Simulation summary

With r2SCAN+rVV10, we obtain for NbCl5 adsorbed on bare monoclinic HfO2(-111) (coverage 0.76 per nm², intact) (remark: at best metastable, as a reacted form is lower in r2SCAN+rVV10) a Q_Bader(adsorbate), net of -0.31 e and an adsorbate-induced shift of the vacuum level of 0.66 eV.
With rev-vdW-DF2, we obtain for BF2(ads) on Ir(100) an adsorbate net charge from Bader charge analysis of 0.08 e, a ΔΦ upon adsorption (1 adsorbate per 1.19 nm²) of 0.25 eV and a highest harmonic vibrational frequency of the adsorbate of 1255 cm⁻¹.
Calculations on NH2 adsorbed on Ru(0001) precovered with 6.9 Cl per nm² (1.02 nm² cell) with rev-vdW-DF2 yield an adsorbate net charge from Bader charge analysis of -0.25 e, a Δφ on adsorption of -0.13 eV and a highest harmonic vibrational frequency of the adsorbate of 3381 cm⁻¹.
With rev-vdW-DF2, we obtain for NH3 adsorbed on Rh(111) precovered with 3.0 PF3 per nm² (1.01 nm² cell) an adsorbate net charge from Bader charge analysis of 0.22 e, a Δφ on adsorption of -0.55 eV and a highest harmonic vibrational frequency of the adsorbate of 3436 cm⁻¹.
With r2SCAN+rVV10, we obtain for SiHCl3 adsorption on clean P4_2/mnm SnO2(110) (coverage 0.78 per nm², intact) (remark: at best metastable, as a reacted form is lower in r2SCAN+rVV10) a Q_Bader(adsorbate), net of 0.12 e and an adsorbate-induced shift of the vacuum level of -0.74 eV.
With r2SCAN+rVV10, we obtain for EtOH adsorbed on InP(100)-(2×2), ending in P dimers with one H each (coverage 0.72 per nm², intact) a Q_Bader(adsorbate), net of -0.03 e and an adsorbate-induced shift of the vacuum level of -0.34 eV.
With rev-vdW-DF2, we obtain for Si2Cl6* on Mo3Si(110) (Si-terminated) with 5.9 Br per nm² pre-adsorbed (1.35 nm² cell) an adsorbate net charge from Bader charge analysis of -0.02 e, a Δφ on adsorption of 0.01 eV and a highest harmonic vibrational frequency of the adsorbate of 583 cm⁻¹.
Calculations on CN on Al-terminated Ni2Al3(10-11) with rev-vdW-DF2 yield an adsorbate net charge from Bader charge analysis of -2.42 e, a ΔΦ upon adsorption (1 adsorbate per 1.21 nm²) of 0.17 eV and a highest harmonic vibrational frequency of the adsorbate of 1248 cm⁻¹.